DFT results

MACE-MPA-0 (machine-learned potential) predicts that CaVSb2 in R3m (remark: doubtful: it relaxed to a cell whose proportions differ from the given one's by over 8%) has a bulk modulus B of 47 GPa.
DFT-HSE06 predicts that Y$_2$FeNi in P4/mmm, #123 has an electronic density of states near the Fermi level (within about 0.4 eV) of 0.509 states/eV per atom, an electron spin polarization in an energy window around E$_F$ of 15.21 %, a highest Γ-point phonon frequency of the simulation cell of 188.0 cm⁻¹ and a maximum local spin moment of 2.697 Bohr magnetons.
DFT-r2SCAN predicts that Ag$_5$Al in P$\bar{6}$2m, #189 has an intrinsic resistivity at 300 K of 4.7 uOhm cm.
HISS gives ZrTaMo$_3$ in Fmm2, #42 an electronic density of states near the Fermi level (within about 0.4 eV) of 0.662 states/eV per atom.
DFT-PBEsol predicts that Ag$_2$ZnSiSeS$_3$ in P1, #1 has an effective mass of electrons of 0.17 m0.
DFT-r2SCAN predicts that Ba$_2$GeO$_4$ in I4/mmm, #139 (+2% [001] uniaxial strain, lateral dimensions fixed) has a softest optical mode frequency at q = 0 (negative if unstable) of 100.5 cm⁻¹.
DFT-HSE06 gives RbNa2As in Fm-3m a calculated band-gap energy of 1.11 eV.
MACE-MPA-0 (machine-learned potential) predicts that BaCuSn$_3$ in I4mm, #107 ((100) in-plane biaxial strain of +1%) has a mean atomic volume of 27.7 Å³ per atom.
DFT-HSE06 predicts that Ti$_2$NbAu in P4/mmm, #123 has an E$_f$ of -0.23 eV/atom.
MACE-MPA-0 (machine-learned potential) gives BaPbGe$_2$O$_6$ in Fm$\bar{3}$m, #225 a mean atomic volume of 12.3 Å³ per atom.
SevenNet-0 (machine-learned potential) predicts that Mo2GaC MAX phase in P63/mmc has a mean atomic volume of 13.5 Å³ per atom.
r2SCAN+D3(BJ) predicts that BaLuAgSe$_3$ in Cmcm, #63 has a calculated band-gap energy of 1.62 eV.
DFT-r2SCAN gives MgHg$_4$STe$_4$ in I$\bar{4}$m2, #119 ((001) in-plane biaxial strain of -0.75%) a lattice constant a of 4.534 Å, a cell length c of 32.08 Å, a mass density of 6.896 g/cm^3, an average nearest-neighbour interatomic distance of 2.753 Å, a min. Te–1NN distance of 2.785 Å and a maximum distance from Te to its first-shell neighbors of 2.838 Å.
DFT-PBEsol gives MgNiP in P-6m2 a mean atomic volume of 14.6 Å³ per atom.
DFT-PBEsol predicts that CoMnB in Fmmm has an electronic density of states near the Fermi level (within about 0.4 eV) of 0.931 states/eV per atom, an electron spin polarization in an energy window around E$_F$ of 5.34 %, a highest Γ-point phonon frequency of the simulation cell of 599.2 cm⁻¹ and a maximum local spin moment of 1.088 Bohr magnetons.
MACE-MPA-0 (machine-learned potential) gives CoCr$_2$SnO$_6$ in R3, #146 a softest optical mode frequency at q = 0 (negative if unstable) of 114.0 cm⁻¹.
DFT-PBEsol gives Pd$_2$AuZn in Cmmm, #65 a mean atomic volume of 14.7 Å³ per atom.
DFT-HSE06 predicts that ZrRhNiCu in Pmmm, #47 (+1.5% uniaxial strain parallel to [001]) has a softest optical mode frequency at q = 0 (negative if unstable) of 141.4 cm⁻¹.
WC predicts that YWN3 in Pm has a hole conductivity effective mass (directional harmonic mean) of 0.458 m0.
WC predicts that VRh in Cmmm, #65 has a calculated band-gap energy of 0.00 eV.
DFT-HSE06 predicts that Cs2PdH3Cl in Amm2 has a mass density of 3.687 g/cm^3, an average nearest-neighbour interatomic distance of 2.168 Å, a lattice constant a of 4.435 Å, a lattice constant b of 9.855 Å, a cell length c of 8.464 Å and an average first-shell bond length around the H site of 1.617 Å.
vdW-DF-cx gives InCu$_4$Sn in F$\bar{4}$3m, #216 (with the lattice vectors of AgCu$_4$Sn) an electronic density of states near the Fermi level (within about 0.2 eV) of 0.229 states/eV per atom.
DFT-HSE06 predicts that ZrSi$_4$C$_2$Ge$_3$ in Imm2, #44 has an E$_f$ of 0.13 eV/atom.
DFT-PBEsol gives Cs5F4Cl in C2/m an E$_f$ of -2.51 eV/atom.